Computed values

When a Ca$_{\mathrm{Ga}}$-P$_{\mathrm{N}}$ pair in gallium(III) nitride (net spin 1 μB at charge +2 and 0 μB at charge +1, in a metastable form at charge +2) is calculated with HSE06 (remark: it has rearranged away from the named sites; one charge is never the lowest (negative U); such values missed their lab check), the reorganisation energy λ for q = +2, starting at the q = +1 equilibrium geometry is 0.57 eV, the HR factor, q = +2, starting at the q = +1 geometry is 17, the effective phonon frequency ħΩ for charge state +2 in the +2/+1 configuration coordinate diagram is 28 meV, the reorganisation energy λ for q = +1, starting at the q = +2 equilibrium geometry is 0.77 eV, the HR factor, q = +1, starting at the q = +2 geometry is 20 and the effective phonon frequency ħΩ for charge state +1 in the +2/+1 configuration coordinate diagram is 33 meV.
When an Au$_{\mathrm{Si}}$-Li$_{\mathrm{i}}$ pair in silicon (net spin 3 μB at charge +1 and 2 μB at charge 0) is calculated with DD-r2SCAN (remark: the spin is unsure; such values missed their lab check), the reorganisation energy λ for q = +1, starting at the q = 0 equilibrium geometry is 0.09 eV, the HR factor, q = +1, starting at the q = 0 geometry is 3.6, the effective phonon frequency ħΩ for charge state +1 in the +1/0 configuration coordinate diagram is 25 meV, the reorganisation energy λ for q = 0, starting at the q = +1 equilibrium geometry is 0.09 eV, the HR factor, q = 0, starting at the q = +1 geometry is 3.6 and the effective phonon frequency ħΩ for charge state 0 in the +1/0 configuration coordinate diagram is 25 meV.
When C on O's site next to interstitial Li in α-quartz SiO2 (P3221) (net spin 1 μB at charge +2 and 2 μB at charge +1, in a metastable form at charge +1) is calculated with r²SCAN (remark: one charge is never the lowest (negative U); the pair isn't bound at some charges; such values missed their lab check), the reorganisation energy λ for q = +2, starting at the q = +1 equilibrium geometry is 1.85 eV.
When a Va$_{\mathrm{N}}$-H$_{\mathrm{i}}$ pair in β-silicon nitride (P6$_{3}$/m, no. 176) (on the N site with 3 Si neighbours at a mean 1.73 Å, net spin 0 μB at charge +2 and 1 μB at charge +1) is calculated with HSE06 (remark: one charge is never the lowest (negative U); such values missed their lab check), the reorganisation energy λ for q = +2, starting at the q = +1 equilibrium geometry is 1.56 eV, the HR factor, q = +2, starting at the q = +1 geometry is 45, the effective phonon frequency ħΩ for charge state +2 in the +2/+1 configuration coordinate diagram is 31 meV, the reorganisation energy λ for q = +1, starting at the q = +2 equilibrium geometry is 1.18 eV, the HR factor, q = +1, starting at the q = +2 geometry is 28 and the effective phonon frequency ħΩ for charge state +1 in the +2/+1 configuration coordinate diagram is 36 meV.
We ran HISS on a substitutional As impurity at the Si site complexed with a substitutional vanadium impurity at the Si site in 4H-silicon carbide (on the hexagonal site of Si and the quasi-cubic site of Si, net spin 1 μB at charge +1 and 2 μB at charge 0) (remark: such values missed their lab check) and found that its reorganisation energy λ for q = +1, starting at the q = 0 equilibrium geometry is 0.42 eV, its HR factor, q = +1, starting at the q = 0 geometry is 4.9, its effective phonon frequency ħΩ for charge state +1 in the +1/0 configuration coordinate diagram is 80 meV, its reorganisation energy λ for q = 0, starting at the q = +1 equilibrium geometry is 0.43 eV, its HR factor, q = 0, starting at the q = +1 geometry is 5.1 and its effective phonon frequency ħΩ for charge state 0 in the +1/0 configuration coordinate diagram is 78 meV.
We ran DD-r2SCAN on Ag on Zr's site in monoclinic ZrO2 (P21/c) (net spin 1 μB at charge -2 and 0 μB at charge -3) (remark: such values missed their lab check) and found that its reorganisation energy λ for q = -2, starting at the q = -3 equilibrium geometry is 1.13 eV, its HR factor, q = -2, starting at the q = -3 geometry is 46, its effective phonon frequency ħΩ for charge state -2 in the -2/-3 configuration coordinate diagram is 20 meV, its reorganisation energy λ for q = -3, starting at the q = -2 equilibrium geometry is 1.28 eV, its HR factor, q = -3, starting at the q = -2 geometry is 54 and its effective phonon frequency ħΩ for charge state -3 in the -2/-3 configuration coordinate diagram is 20 meV.
When S on O's site next to a vacancy of Ga in β-Ga2O3 (C2/m) (on the Ga site with 4 O neighbours at a mean 1.84 Å and the O site with 3 Ga neighbours at a mean 1.87 Å, net spin 0 μB at charge +3 and 1 μB at charge +2) is calculated with r²SCAN (remark: it has rearranged away from the named sites; the same atoms are lower as another defect; one charge is never the lowest (negative U); from an extrapolated curve; such values missed their lab check), the reorganisation energy λ for q = +2, starting at the q = +3 equilibrium geometry is 1.74 eV.
We ran DD-r2SCAN on an Au$_{\mathrm{Si}}$ center in zincblende SiGe (F-43m, no. 216) (an ordered alloy, net spin 0 μB at charge -1 and 1 μB at charge -2) (remark: the spin is unsure; the same atoms are lower as another defect; such values missed their lab check) and found that its reorganisation energy λ for q = -1, starting at the q = -2 equilibrium geometry is 0.09 eV, its HR factor, q = -1, starting at the q = -2 geometry is 6.4, its effective phonon frequency ħΩ for charge state -1 in the -1/-2 configuration coordinate diagram is 15 meV, its reorganisation energy λ for q = -2, starting at the q = -1 equilibrium geometry is 0.09 eV, its HR factor, q = -2, starting at the q = -1 geometry is 6.5 and its effective phonon frequency ħΩ for charge state -2 in the -1/-2 configuration coordinate diagram is 15 meV.